Simulation summary

When Sn on Zn's site next to a vacancy of O in wurtzite ZnO (P63mc) is calculated with r2SCAN (remark: Sn_Zn–v_O(+4) may not be converged), the (+4/+2) defect level above the top of the valence band is -0.86 eV.